## amorphous SiO2 with 4.1 OH per nm², Nb atom (in Cl3Nb; bonded to 3 Cl, and to 2 O of the surface) of the adsorbed product of the step O-H* + O-NbCl4* → (O)2NbCl3* + HCl (earlier: NbCl5 binds at O-H and loses Cl as HCl), coverage 0.69 per nm²
HSE06 ΔSCF on r2SCAN+rVV10 geometries results
remark: not checked against measurements; one small patch, and a learned potential made the glass; the surface is metastable, as it has a lower form; the product may have lower forms; less sure, as electrons probably drifted into a level that the hole pulls down; less sure for a transition metal in a compound
Nb 3d5/2 binding energy shift relative to Nb bonded to 5 Cl in gas-phase NbCl₅: -0.47 eV